Q: What does HSE06 give for the O vacancy paired with the O vacancy in quartz (SiO2) (space group P3221, No. 154) (charge -1, spin 1/2, about C2 symmetry)?
A: The total spin population on the O atoms is 0.24 electrons and the total spin population on the Si atoms is 0.76 electrons.